Computed values

ZnCa2O3 (No. 71)
functional: hybrid DFT (HSE06)
enthalpy of formation: -2.42 eV atom⁻¹

MoCr4Ta5 (No. 123)
functional: PET-OMat-S (machine-learned potential)
min. optical phonon freq. at Γ (imag. as negative): 40.61 1/cm

Ni5Fe (No. 65)
functional: PET-OMat-S (machine-learned potential)
min. optical phonon freq. at Γ (imag. as negative): 183.0 1/cm

HP1-SiS2 (P21/c), -2.4% uniaxial strain along [001]
functional: MACE-MPA-0+D3(BJ) (machine-learned potential)
strain energy Es: 2.878 meV per atom
uniaxial tensile stress (negative in compression): -1.606 GPa

ScSiO (R-3m)
functional: optB88-vdW
mean atomic volume: 14.9 Å³ per atom

PdRb2H6 (No. 225), +1% biaxial strain in the (001) plane, other dimensions held
functional: DFT (r2SCAN)
remark: doubtful
CBM effective mass: 0.70 m0

Bi2SO5 (No. 1)
functional: SevenNet-l3i5 (machine-learned potential)
remark: without LO-TO splitting
highest-frequency Γ mode without LO–TO splitting: 908 1/cm

TiMoS2Se2 (P3m1)
functional: MGGAC
density of states within about 0.2 eV of the Fermi energy: 0.243 states/eV per atom

PdPtRhV (No. 99)
functional: DFT (PBEsol)
mean atomic volume: 13.9 Å³ per atom

C6H11NSe5 (P1), at 2 GPa
functional: r²SCAN+D3(BJ)-ATM
theoretical bandgap: 1.53 eV

platinum manganese (MnPt) (No. 51)
functional: DFT (PBEsol)
mass density: 14.54 g/cc
average nearest-neighbour interatomic distance: 2.678 Å
a-axis lattice constant: 4.448 Å
b-axis length: 2.796 Å
unit cell dimension c: 4.590 Å
⟨d⟩ from the Mn site to its 12 NNs: 2.729 Å

Al9NiRu2Ti4 (No. 99), +2% uniaxial strain along [001]
functional: hybrid DFT (HSE06)
theoretical bandgap: 0.00 eV

RhScBaO6 (No. 163), -3% biaxial strain in the (0001) plane
functional: DFT (PBEsol)
remark: doubtful
mean atomic volume: 15.0 Å³ per atom

Hf3FeRh2 (P4/mmm), +2.4% biaxial strain in the (001) plane
functional: DFT (PBEsol)
theoretical bandgap: 0.00 eV

urea phase IV (CH4N2O), at 1 GPa
functional: DFT (LDA)
mean atomic volume: 7.2 Å³ per atom

ScKTe2 (No. 194)
functional: DFT (r2SCAN)
direction-averaged hole mass mh (harmonic mean): 0.352 m0
shear modulus (VRH average): 20.00 GPa
VRH-averaged elastic modulus E: 49.90 GPa
elastic stiffness c11: 61.62 GPa
elastic stiffness c12: 20.94 GPa

NiRhLa2B2N2 (No. 115)
functional: PET-OMat-S (machine-learned potential)
enthalpy of formation: -1.08 eV atom⁻¹

Nb3Ta2Te4 (No. 8)
functional: DFT (PBEsol)
a-axis lattice constant: 14.48 Å
b-axis length: 3.634 Å
unit cell dimension c: 10.24 Å
mass density: 10.03 g/cc
average nearest-neighbour interatomic distance: 2.777 Å
lattice angle β of the conventional cell: 135.0 deg

SiNi3Ge2 (No. 156)
functional: DFT (PBEsol)
mass density: 7.350 g/cc
average nearest-neighbour interatomic distance: 2.347 Å
a-axis lattice constant: 3.899 Å
unit cell dimension c: 11.99 Å
avg. 1NN shell distance (Si site): 2.522 Å

Sb3AsTe3 (No. 166)
functional: r²SCAN+D3(BJ)
enthalpy of formation: -0.07 eV atom⁻¹

AlCo3Sc2 (No. 194), on the lattice of Sc2Co3In
functional: DFT (LDA)
density of states within about 0.4 eV of the Fermi energy: 1.273 states/eV per atom
spin polarisation near the Fermi level: -40.86 %
largest single-site spin moment (m_max): 0.931 Bohr magnetons

InZr3N2 (No. 194), at 16 GPa
functional: DFT (r2SCAN)
mean atomic volume: 14.4 Å³ per atom

Zn2HgCdS4 (No. 6)
functional: GW (G0W0 from PBEsol)
theoretical direct gap Eg,dir: 1.758 eV

Sc6YGaN8 (C2)
functional: PET-OMAD-S (machine-learned potential)
min. optical phonon freq. at Γ (imag. as negative): 82.59 1/cm

NdAlSi2 (P-3m1), +2.4% biaxial strain in the (0001) plane, other dimensions held
functional: MACE-MPA-0 (machine-learned potential)
strain energy Es: 12.72 meV per atom
average in-plane stress (σxx + σyy)/2 (tensile > 0): 3.902 GPa

Sr4GeSeBr2 (No. 10), on the lattice of Sr4GeSeI2
functional: DFT (PBEsol)
optical reflectivity at a wavelength of 589 nm: 27.61 %
n(589 nm): 2.632
imaginary part of the refractive index at 589 nm: 1.163
n(193 nm): 1.892
imaginary part of the refractive index at 193 nm: 1.462

Pt2Ag6Mn (No. 71), spins alternating (001) planes
functional: DFT (PBEsol)
magnetization M: 0.00 μB/atom

brookite titanium dioxide (No. 61), +0.75% biaxial strain in the (001) plane
functional: DFT (PBEsol)
theoretical bandgap: 2.30 eV
measured: unstrained TiO2 (brookite, Pbca): band gap = 3.0 eV

ReZrSe4 (Cmmm)
functional: DFT (r2SCAN)
mean atomic volume: 24.0 Å³ per atom

TeSO4 (C2/c), at 2 GPa
functional: rev-vdW-DF2
remark: doubtful
CBM effective mass: 1.30 m0

Au2Ta2C (No. 166)
functional: hybrid DFT (HSE06)
K0: 201 GPa

InAl2As3 (No. 36), -1.5% uniaxial strain along [001]
functional: DFT (r2SCAN)
strain energy Es: 2.313 meV per atom
uniaxial tensile stress (negative in compression): -2.014 GPa